beta-Si$_3$N$_4$, mercury substituting for silicon, charge -3, spin 1/2, about Cs symmetry, nucleus: N with 2 Si at 1.64 Å and 1 Hg at 2.42 Å, 2.42 Å from the atom with the most spin, mean of 2 alike / HSE06 (remark: this charge is never the stable one) / net p-electron spin within the atom's projector augmented-wave sphere: 0.023 electrons
zinc-blende Si$_{0.5}$Ge$_{0.5}$ (space group F$\bar{4}$3m), gallium substituting for silicon adjacent to a silicon-site vacancy, an ordered alloy, charge 0, spin 1/2, about C1 symmetry, nucleus: Ga with 4 Ge at 2.42 to 2.56 Å, part of the defect, 4.38 Å from the atom with the most spin / HSE06 / net spin within the atom's Voronoi cell: 0.000 electrons / s-projected spin magnetization within the atom's PAW sphere: -0.001 electrons / net p-electron spin within the atom's projector augmented-wave sphere: 0.001 electrons / integrated d spin density inside the atomic PAW sphere: 0.001 electrons
formation of Si(OH)$_2$(CH$_2$CH$_2$CF$_3$)(OP(O)(OH)$_2$) and SiH$_3$(OH) from H$_3$PO$_4$ and Si(OH)$_2$(OSiH$_3$)(CH$_2$CH$_2$CF$_3$) in water, undissociated molecules at 1 mol/L in pure water, no explicit solvent / DLPNO-CCSD(T)/CBS//B3LYP-D4 plus ωB97M-V/SMD solvation (remark: checked against only a few measurements) / free energy of reaction ΔG$_r$ (T = 25 °C): 11.6 kJ/mol
isolated Co adatom on Cu(111) whose top layer contains Pb at a fraction of 1/4 / r2SCAN+rVV10 (remark: the added element's arrangement is assumed) / d(ad–Cu), shortest, most stable site: 2.39 Å / adatom height at the lowest-energy site, relative to the outermost atom of the clean surface: 0.82 Å / Bader charge at the preferred adsorption site: 0.16 e / magnitude of the adatom's Hirshfeld magnetic moment (spin only) at the lowest-energy site: 2.03 μB
amorphous indium zinc oxide with an atomic In:Zn ratio of 1:5, O atom (bonded to 4 Zn; 2.66 Å from the defect) at interstitial H (charge +1; as a hydroxyl; nearest metals Zn at 2.4 Å, Zn at 2.4 Å, Zn at 2.5 Å, In at 2.7 Å and Zn at 2.7 Å) / r2SCAN (remark: such values missed their lab check; a learned potential made the glass) / ¹⁷O C_Q: 2.56 MHz / EFG asymmetry parameter η: 0.11
2H-WSe2 (P63/mmc) with Br on 6.25% of the Se sites (2.0×10²¹ cm⁻³), bulk layered crystal, periodic array of neutral dopants, at the undoped r2SCAN+rVV10 lattice, no spin-orbit coupling / LAK on r2SCAN+rVV10 geometries (remark: not checked against measurements; the band is ill-defined at some k-points; the mass is rough, as the band is strongly mixed) / band velocity at E$_F$ normalised to the undoped value after correction for band folding by the dopant array: 0.91
CH$_2$CHNH$_2$ surface species on a NiAl(100) slab with aluminum termination / r2SCAN+rVV10//rev-vdW-DF2 (remark: the same calculation in rev-vdW-DF2 missed its lab check on binding energies) / ΔG$_{ads}$ (harmonic approximation, 200 °C, 10 Pa): -1.41 eV / ΔG$_{ads}$ (harmonic approximation, 300 °C, 10 Pa): -1.12 eV / ΔG$_{ads}$ (harmonic approximation, 400 °C, 10 Pa): -0.83 eV
gaseous Si(NH2)4, name: tetraaminosilane / binary-encounter-Bethe (BEB) theory on G0W0 levels//ωB97X-D3(BJ) (remark: not checked against measurements) / total electron impact ionisation cross-section at 10 eV: 0.152 Å² / total electron impact ionisation cross-section at 12 eV: 0.957 Å² / total electron impact ionisation cross-section at 15 eV: 2.45 Å² / total electron impact ionisation cross-section at 20 eV: 5.46 Å² / total electron impact ionisation cross-section at 30 eV: 9.90 Å² / total electron impact ionisation cross-section at 50 eV: 13.7 Å²
Ni$_2$Si (nickel silicide) (space group Pnma), oxygen displaced off-center from the nickel lattice site, the 4c Ni site whose nearest neighbor is Si at 2.29 Å / PBEsol (remark: not checked against measurements) / relative formation energy of O (most stable site = 0) under extreme Ni-rich conditions, at which a native defect forms at no energy cost: 0.42 eV
Zr_Al near the a-ZrO$_2$/a-Al$_2$O$_3$ interface, 1.0 Å into the amorphous Al2O3 from interface 1, at a site bonded to 5 O / HSE06 (remark: one site in one model; a metastable level; the glass itself may hold the carrier; not converged with the cell's size; this method missed its lab check) / ε(0/-1) − E$_{VBM}$, a-ZrO$_2$: 4.45 eV / E$_{CBM}$(a-ZrO$_2$) − ε(0/-1): 0.61 eV / ε(0/-1) − E$_{VBM}$, a-Al$_2$O$_3$: 4.47 eV / E$_{CBM}$(a-Al$_2$O$_3$) − ε(0/-1): 0.97 eV
cubic diamond (C), substitutional gold impurity, charge -1, spin 1, about C3v symmetry, nucleus: C with 4 C at 1.48 to 1.57 Å, 2.55 Å from the atom with the most spin, mean of 3 alike / PBEsol on HSE06 geometries / A$_{iso}$(¹³C): 4.76 MHz / b(¹³C) (where A∥ = a + 2b): 0.72 MHz / net spin within the atom's Voronoi cell: 0.015 electrons
inverse spinel Zn$_2$SnO$_4$ (space group P4$_1$22), silver substituting for zinc, on the 4a site with 6 O neighbours at a mean 2.13 Å / r2SCAN (remark: this charge state isn't settled) / nearest-neighbor Ag-O distance (charge state +2): 2.05 Å / displacement of Ag from the lattice site in charge state +2: 0.11 Å / nearest-neighbor Ag-O distance (charge state +1): 2.15 Å / displacement of Ag from the lattice site in charge state +1: 0.08 Å / nearest-neighbor Ag-O distance (charge state 0): 2.17 Å / displacement of Ag from the lattice site in charge state 0: 0.05 Å